Calculated properties

When Al$_2$Nb$_2$TaW$_3$ (space group C2, #5) is calculated with revTPSS, the N(E) within ~0.2 eV of E$_F$ is 0.980 states/eV per atom. We ran DFT-HSE06 on AlCCoFe$_2$ (space group P4/mmm, #123) (at 1.5 GPa) and found that its N(E) within ~0.2 eV of E$_F$ is 0.216 states/eV per atom, its DOS spin polarization near E$_F$ is -47.87 % and its maximum site-projected spin moment is 2.377 μB. When AsBiY$_2$ (space group P4/mmm, #123) (on the lattice of Y2AsSb) is calculated with DFT-PBEsol, the N(E) within ~0.2 eV of E$_F$ is 0.119 states/eV per atom. We ran SCAN on Pt$_4$W (space group I4/m, #87) and found that its N(E) within ~0.2 eV of E$_F$ is 0.859 states/eV per atom. When VCr7 (space group I4/mmm) (at 6 GPa) is calculated with r2SCAN+rVV10, the N(E) within ~0.2 eV of E$_F$ is 0.528 states/eV per atom. When Mn₂C (space group P6₃/mmc) is calculated with revTPSS, the N(E) within ~0.2 eV of E$_F$ is 0.486 states/eV per atom. When Hf$_2$Se$_3$Te$_3$Ti (space group P3m1, #156) is calculated with r2SCAN+D3(BJ) (remark: doubtful: the average over energy may be far from the value at the Fermi level itself, and can even change the other way), the N(E) within ~0.2 eV of E$_F$ is 0.212 states/eV per atom. When Pd$_8$W (space group I4/mmm, #139) (+2.4% shear strain between [100] and [001]) is calculated with DFT-PBEsol, the N(E) within ~0.2 eV of E$_F$ is 0.769 states/eV per atom, the elastic strain energy is 2.919 meV per atom and the tangential stress is 2.693 GPa. We ran DFT-PBEsol on MoN$_5$Nb$_3$Zr (space group Imm2, #44) and found that its N(E) within ~0.2 eV of E$_F$ is 0.343 states/eV per atom. We ran WC on Fe6AlSn (space group P4/mmm) and found that its N(E) within ~0.2 eV of E$_F$ is 0.837 states/eV per atom, its DOS spin polarization near E$_F$ is -36.17 %, its maximum site-projected spin moment is 2.538 μB, its E$_{MAE}$ (easy axis > 0) is -0.023 meV per atom, its MAE per unit volume (positive for easy-axis anisotropy) is -0.304 MJ/m³ and its μ$_{orb}$ of the most magnetic element is 0.067 μB. When IrMn$_3$ (space group Pm-3m, #221) is calculated with DFT-r2SCAN (remark: doubtful), the N(E) within ~0.2 eV of E$_F$ is 0.905 states/eV per atom. When cubic SiV$_3$ (-1.5% uniaxial strain along [111]) is calculated with DFT-r2SCAN, the N(E) within ~0.2 eV of E$_F$ is 1.402 states/eV per atom, the elastic strain energy is 1.343 meV per atom and the uniaxial stress (+ tensile, − compressive) is -2.747 GPa. When CaIrAlSn (space group Cmc21) (at 2 GPa) is calculated with DFT-PBEsol, the N(E) within ~0.2 eV of E$_F$ is 0.461 states/eV per atom. When MoPtS$_6$V (space group Cm, #8) is calculated with DFT (LDA), the N(E) within ~0.2 eV of E$_F$ is 0.352 states/eV per atom. We ran HSEsol on L12 AgPt$_3$ (space group Pm-3m, #221) (+1% uniaxial strain along [110]) (remark: doubtful) and found that its N(E) within ~0.2 eV of E$_F$ is 0.554 states/eV per atom. We ran DFT-r2SCAN on TiPt2Si6 (space group P-3m1) (on the lattice of TiNi2Si6) and found that its N(E) within ~0.2 eV of E$_F$ is 0.365 states/eV per atom. We ran DFT (LDA) on an ultrathin sheet of S$_2$Se$_2$TaTi and found that its N(E) within ~0.2 eV of E$_F$ is 0.794 states/eV per atom and its maximum site-projected spin moment is 0.000 μB. We ran optB88-vdW+SOC on Sc4Co2NiZn (space group R-3m) and found that its N(E) within ~0.2 eV of E$_F$ is 0.722 states/eV per atom. When GeNbY (space group I4/mmm, #139) is calculated with WC, the N(E) within ~0.2 eV of E$_F$ is 1.131 states/eV per atom. We ran DFT-PBEsol on α-O$_4$Sr$_2$V (space group I4/mmm, #139) (-0.75% biaxial strain in the (001) plane) and found that its N(E) within ~0.2 eV of E$_F$ is 0.296 states/eV per atom, its DOS spin polarization near E$_F$ is 81.81 %, its maximum site-projected spin moment is 0.762 μB, its elastic strain energy is 1.311 meV per atom and its average in-plane stress (tensile positive) is -2.284 GPa. We ran AM05 on CoPd (space group Pm-3m) and found that its N(E) within ~0.2 eV of E$_F$ is 1.671 states/eV per atom, its Fermi velocity averaged over the Fermi surface is 2.345 10⁵ m/s, its DOS spin polarization near E$_F$ is -87.92 % and its maximum site-projected spin moment is 1.945 μB. In experiments on CoPd (phase not stated), the ordered moment is 1.97 μB (for Co, neutron diffraction). When B2 MnNi (+1% biaxial strain in the (001) plane) is calculated with OFR2, the N(E) within ~0.2 eV of E$_F$ is 0.659 states/eV per atom, the Fermi velocity averaged over the Fermi surface is 3.516 10⁵ m/s, the DOS spin polarization near E$_F$ is -55.78 %, the maximum site-projected spin moment is 3.613 μB, the elastic strain energy is -1.664 meV per atom and the average in-plane stress (tensile positive) is -0.180 GPa. We ran BLYP on CuGa$_2$LaPt$_4$ (space group C2/m, #12) (+1.5% biaxial strain in the (001) plane) and found that its N(E) within ~0.2 eV of E$_F$ is 0.429 states/eV per atom. We ran DFT-PBEsol on GeN$_2$Zn (space group R-3m, #166) (remark: doubtful: two programs disagree under PBEsol) and found that its N(E) within ~0.2 eV of E$_F$ is 0.247 states/eV per atom.